{"compound": "LaRh4Si4", "space_group": "I422, no. 97", "method": "r2SCAN meta-GGA", "E_form [eV per atom]": -0.8}
{"compound": "NaPZn", "space_group": "P63/mmc, no. 194", "method": "r2SCAN meta-GGA", "mass density [g/cm³]": 3.32, "energy relative to competing phases [meV atom⁻¹]": -104, "cohesive energy per atom [eV per atom]": 2.53}
{"compound": "RhSiY", "space_group": "I41md, no. 109", "method": "r2SCAN meta-GGA", "net spin moment [μ_B/atom]": 0.0}
{"compound": "GaPd4", "space_group": "I4/m, no. 87", "method": "DFT (PBE)", "calculated E_gap [eV]": 0.0}
{"compound": "AgNaS", "space_group": "Fddd, no. 70", "method": "r²SCAN+rVV10", "E_form [eV per atom]": -0.7}
{"compound": "PdPtSe2", "space_group": "P42/m", "method": "r2SCAN meta-GGA", "E_form [eV per atom]": -0.4}
{"compound": "rubidium hexafluororuthenate(V)", "space_group": "R-3, no. 148", "method": "r²SCAN+rVV10", "maximum local magnetic moment [μB]": 1.62, "saturation magnetic polarisation Js [T]": 0.00, "energy by which FM order is favored over the best competing order [meV per magnetic atom]": -2}
{"compound": "BiCl2O2Sc", "space_group": "P4mm, no. 99", "method": "HSE06 hybrid DFT", "calculated E_gap [eV]": 4.1}
{"compound": "CaIn2P2", "space_group": "P63/mmc, no. 194", "method": "G₀W₀@r²SCAN", "lowest direct r2SCAN+G0W0 bandgap [eV]": 1.34, "ΔEg (direct minus fundamental, G0W0 from r²SCAN) [eV]": 0.08}
{"compound": "CuFeO4Si", "space_group": "I-4, no. 82", "method": "r²SCAN+rVV10", "maximum local magnetic moment [μB]": 3.65, "saturation magnetic polarisation Js [T]": 0.00, "energy by which FM order is favored over the best competing order [meV per magnetic atom]": -6}
{"compound": "6H perovskite Ba3Fe2O9Te", "method": "r²SCAN+U", "calculated minimum direct energy gap [eV]": 1.99}
{"compound": "La2MnS5Sr", "space_group": "I4/mcm, no. 140", "method": "r2SCAN meta-GGA", "net spin moment [μ_B/atom]": 0.0}
{"compound": "SrSeO3", "space_group": "Pnma", "method": "HSE06 hybrid DFT", "calculated minimum direct energy gap [eV]": 5.42}
{"compound": "Li2ZnO2", "space_group": "F-43m", "method": "r2SCAN meta-GGA", "calculated minimum direct energy gap [eV]": 2.64}
{"compound": "NiO3Sc", "space_group": "R3, no. 146", "method": "r2SCAN meta-GGA", "V/N [Å3/atom]": 10}
{"compound": "AlCr3O6", "space_group": "R3, no. 146", "method": "r²SCAN+U", "G [GPa]": 132, "modulus of elasticity [GPa]": 334}
{"compound": "GaNTh3", "space_group": "Pm-3m, no. 221", "method": "r2SCAN meta-GGA", "G [GPa]": 47, "modulus of elasticity [GPa]": 121}
{"compound": "As2Be4Na2Si", "space_group": "I4/mmm, no. 139", "method": "HSEsol", "calculated minimum direct energy gap [eV]": 0.25, "mass density [g/cm³]": 3.14, "energy relative to competing phases [meV atom⁻¹]": 90}
{"compound": "BeSi2Zr", "space_group": "P4/nmm, no. 129", "method": "DFT (PBE)", "mass density [g/cm³]": 4.42, "energy relative to competing phases [meV atom⁻¹]": 72, "cohesive energy per atom [eV per atom]": 5.25, "density of states at the Fermi energy [per eV per atom]": 0.14}
{"compound": "strontiohurlbutite (Be2O8P2Sr)", "method": "G₀W₀@r²SCAN, before the exciton", "calculated fundamental gap from G0W0 without electron–hole interaction [eV]": 9.35}
{"compound": "HfMnO6Ta", "space_group": "Fdd2, no. 43", "method": "DFT (PBE)", "E_form [eV per atom]": -2.7}
{"compound": "chlorine oxide trifluoride", "space_group": "P21/m, no. 11", "method": "diffusion Monte Carlo on cohesion (with LDA's fixed nodes, against r²SCAN+rVV10)", "ΔE_coh (DMC − DFT) [eV per atom]": -0.36}
{"compound": "K2Mn5O10", "space_group": "C2/m, no. 12", "method": "r2SCAN meta-GGA", "V/N [Å3/atom]": 11}
{"compound": "rhombohedral RbGeI3", "space_group": "R3m", "method": "r²SCAN+rVV10", "E_form [eV per atom]": -0.9}